Computed values

compound; system; theory; remark; E_ad (negative values indicate attraction to the surface) [eV]
hexafluoroacetylacetone (enol) adsorbed on hydroxylated rutile SnO2(110), with 4.7 terminal OH and 4.7 bridging OH per nm²; not dissociated, surface concentration 0.78E14 cm-2; rev-vdW-DF2//r2SCAN+rVV10; "not checked against measurements; depends on the slab's thickness"; -0.65